Calculations on the (10-11) surface of RaAs2O6 (space group P-31m) (d_slab = 3.5 Å) with HSE06 yield a calculated smallest direct gap of 5.495 eV. With r²SCAN+SOC, we obtain for Ag substituting for Pt in CaPtP (space group P-6m2) (25% Ag) a density of states within about 0.4 eV of the Fermi level of 0.333 states/eV per atom. With r2SCAN, we obtain for a Fe atom occupying a Pd lattice site (site 3 of 4) in HfPd9Zn2 (space group P4/mmm) (substitution level 1/18) a lattice constant a of 3.972 Å, a lattice constant c of 11.34 Å, a mean distance from the doped site to its 12 nearest neighbours of 2.703 Å and a change in volume per atom of -0.590 %. With r2SCAN, we obtain for SrAg2Zn2 (space group P4/nmm) a formation energy of -0.20 eV per atom. With HISS, we obtain for the (11-20) surface of Zn3S2Te (space group P3m1) (d_slab = 7.9 Å) an electron affinity of 3.14 eV. With PET-MAD-S 1.6 (machine-learned potential), we obtain for the (100) surface of BaCaGe (space group Pnma) (17.0 Å film) a surface energy of 0.86 J/m². With HSE06, we obtain for a neutral vacancy on the O sublattice in YCu7O12 (space group Im-3) (40-atom supercell) a density of states within about 0.4 eV of the Fermi level of 0.243 states/eV per atom. Calculations on the (11-20) surface of Pt3Ni5 (space group R3m) (d_slab = 6.6 Å) with r2SCAN yield a density of states within about 0.2 eV of the Fermi level of 0.879 states/eV per atom, a spin polarisation near the Fermi level of -56.61 % and a largest spin moment on one atom of 1.200 μB. Calculations on Cr3B2 (space group P4/mbm) with PBEsol yield a lattice constant a of 5.523 Å, a lattice constant c of 2.850 Å, a density of 6.783 g/cm³, a mean distance to the nearest neighbour of 2.035 Å and a shortest distance between two atoms of 1.813 Å. In the lab, Cr3B2 (phase not stated) shows a density of 6.1 g/cm³. Calculations on neutral Sb on the In site (site 3 of 3) in In3Al2AsSb4 (space group Imm2) (30-atom supercell) with HSE06 (remark: doubtful) yield a calculated widest gap near the Fermi level of 0.262 eV. With r²SCAN+rVV10, we obtain for Ta5Ni (space group Cmmm) a calculated band gap of 0.00 eV. Calculations on Ti4IrRh (space group P4/mmm) with PBEsol yield a density of states within about 0.4 eV of the Fermi level of 0.583 states/eV per atom. With GW (G₀W₀@PBEsol), we obtain for a Si atom occupying a Ge lattice site in thortveitite-type indium germanate (space group C2/m) (doped with 25% silicon) a calculated widest gap near the Fermi level of 4.011 eV and a calculated gap between filled and empty levels of 4.011 eV. When undoped In2Ge2O7 (C2/m) is measured, the band gap is 4.43 eV. Calculations on a Pd atom occupying an Ag lattice site in Sr6AgCu (space group P-31c) (substitution level 1/4) with r²SCAN+SOC yield a density of states within about 0.4 eV of the Fermi level of 0.861 states/eV per atom. Calculations on the (110) surface of RbKNaSb (space group F-43m) (d_slab = 8.6 Å) with HISS yield a calculated smallest direct gap of 0.789 eV. With PET-OMat-S (machine-learned potential), we obtain for an Al substitutional (site 1 of 2) in graphite (carbon) (space group P6_3/mmc) (substitution level 1/48) (remark: doubtful: it includes the strain energy of another functional's geometry) a substitution energy of 7.32 eV.